Simulation summary

At the r2SCAN level, AuPb2 (I4/mcm) shows a mean Bader basin volume (Au) of 23.4 Å³ and a mean Bader basin volume (Pb) of 27.6 Å³. At the r2SCAN level, triclinic Ag₄PdF₇ (P1) shows a mean Bader basin volume (Ag) of 17.5 Å³, a mean Bader basin volume (Pd) of 14.5 Å³ and a mean Bader basin volume (F) of 12.5 Å³. At the r2SCAN level, cubic TiV₃ (Fm3̄m) shows a mean Bader basin volume (Ti) of 12.0 Å³ and a mean Bader basin volume (V) of 15.9 Å³. According to r2SCAN, monoclinic EuB₂H₆ (C2/m) has a mean Bader basin volume (Eu) of 19.1 Å³, a mean Bader basin volume (B) of 5.4 Å³ and a mean Bader basin volume (H) of 7.8 Å³. According to r2SCAN, MoSb2 (C2/m) has a mean Bader basin volume (Mo) of 16.8 Å³ and a mean Bader basin volume (Sb) of 23.8 Å³. According to r2SCAN, ScIrCuAl (F-43m) has a mean Bader basin volume (Sc) of 9.5 Å³, a mean Bader basin volume (Ir) of 27.6 Å³, a mean Bader basin volume (Cu) of 15.2 Å³ and a mean Bader basin volume (Al) of 7.5 Å³. At the r2SCAN level, monoclinic Be₂Si₂As₃P (C2) shows a mean Bader basin volume (Be) of 2.5 Å³, a mean Bader basin volume (Si) of 11.8 Å³, a mean Bader basin volume (As) of 29.6 Å³ and a mean Bader basin volume (P) of 29.2 Å³. According to r²SCAN+rVV10, monoclinic C₁₀H₁₂N₂O₅S (P2₁) has a mean Bader basin volume (C) of 9.3 Å³, a mean Bader basin volume (H) of 4.9 Å³, a mean Bader basin volume (O) of 17.7 Å³, a mean Bader basin volume (N) of 15.6 Å³ and a mean Bader basin volume (S) of 5.8 Å³.